Computed values

Cu2ZrSe3 [C2/m] was studied in PET-OMAD-S+D3(BJ) (machine-learned potential), where its compression modulus equals 62 GPa.

Within DFT-PBEsol, HfNZr [P3m1] is found to have a compression modulus of 169 GPa.

Within DFT-PBEsol, Pb6Se3S2 [C2/m] is found to have a compression modulus of 38 GPa.

Mo2WSi6 [C222] was studied in PET-MAD-S 1.6 (machine-learned potential), where its compression modulus equals 187 GPa.

Within PET-OMAD-S (machine-learned potential), In4Ga3Sb2As5 [R3m] is found to have a compression modulus of 53 GPa.

BrCa2P [R-3m] (at the lattice parameters of Ca2PI) was studied in PET-OMAD-S (machine-learned potential), where its compression modulus equals 25 GPa.

Within DFT (LDA), AsBr2ISr3 [P4/mmm] is found to have a compression modulus of 36 GPa.

Ba4Cu [Pm-3m] was studied in DFT-PBEsol, where its compression modulus equals 13 GPa.

Al8CuIr3 [P422] was studied in DFT (LDA), where its compression modulus equals 132 GPa.

Within SevenNet-l3i5 (machine-learned potential), CCuMo2 [P6_3/mmc] is found to have a compression modulus of 193 GPa.

Within MACE-MPA-0 (machine-learned potential), AgAl3Ni2 [Cmmm] is found to have a compression modulus of 136 GPa.

Within DFT-PBEsol, CGeNbZr [P-3m1] is found to have a compression modulus of 180 GPa.